DFT results

According to r2SCAN meta-GGA, Sr₅Ga₄ (C2/m) has a ⟨q_Bader⟩(Sr) of 1.24 e and a ⟨q_Bader⟩(Ga) of -1.55 e.

According to r²SCAN+rVV10, CsK₂Pb₂Br₇ (Imm2) has a Pb 6p PDOS per atom integrated over occupied states of 1.4, a Br 4p PDOS per atom integrated over occupied states of 5.6 and a barycentre of the filled part of the Br 4p band referenced to the valence band edge Ev of -1.72 eV.

According to r2SCAN meta-GGA, Ba₂CaPtO₆ (Fm3̄m) has a barium 5d density of states at the Fermi energy per eV per barium atom of 0.070, a calcium 3d density of states at the Fermi energy per eV per calcium atom of 0.062, a platinum 5d density of states at the Fermi energy per eV per platinum atom of 1.05 and an oxygen 2p density of states at the Fermi energy per eV per oxygen atom of 0.28.

According to r²SCAN+rVV10, IrAt₃ (C2/m) has a valence band DOS mass of 2.0 m0, a Nv at 300 K of 7.1e+19 cm⁻³ and a VB1–VB2 splitting of 0.02 eV.

At the r2SCAN meta-GGA level, Pd₂CuZn (Fm3̄m) shows a ⟨q_Bader⟩(Pd) of -0.36 e, a ⟨q_Bader⟩(Cu) of 0.21 e and a ⟨q_Bader⟩(Zn) of 0.51 e.

According to r²SCAN+rVV10, Tl₂MnHf₂Se₆ (C2/m) has an E(VB) − E(VB−1) in the spin channel of the valence-band maximum of 0.13 eV.

According to r2SCAN meta-GGA, NiPd₄ZnGa₂ (P4/mmm) has an atomic volume of 13.8 Å^3/atom.

At the r²SCAN+rVV10 level, C₂₆H₃₀O₁₉ (C2) shows an energy above the convex hull of 209 meV/atom, a crystal binding energy relative to isolated atoms of 4.87 eV/atom and a crystallographic density Dx of 1.71 g/cc.